DFT results

Crystal	Space group	Functional	Direction-averaged linear expansion coefficient αL(300 K) computed with the r2SCAN functional [ppm/°C]	Mean αL (r²SCAN, 300–1000 K) [ppm/°C]	Grüneisen γ (300 K, r²SCAN)	Thermal pressure coefficient αK_T at 300 K calculated with r²SCAN [MPa/K]	experiment
monticellite (CaMgSiO4)	Pnma	r²SCAN, quasi-harmonic to first order	9.2	10.9	1.24	2.92	linear thermal expansion coefficient = 12.8 10⁻⁶/K (monticellite, 273 to 1473 K)
Hf4CO	P21/c, monoclinic	r²SCAN, quasi-harmonic to first order	6.7	7.5	1.56	3.58	-
ordered Ba0.5Ca0.5O	R-3m, rhombohedral	r²SCAN, quasi-harmonic to first order	15.0	16.0	1.84	3.94	-
NiGaSn	F-43m, cubic	r²SCAN, quasi-harmonic to first order	14.5	15.2	1.98	4.57	-